Computed values

interstitial H in amorphous Sn-Zn oxide (Sn:Zn = 1:2) (18 sampled sites that can trap electrons, Fermi level at the conduction band minimum) was studied in HISS (remark: a learned potential made the glass; not checked against measurements), where its proportion of sites with equilibrium charge state +1 equals 83 % and its proportion of sites with equilibrium charge state -1 equals 17 %.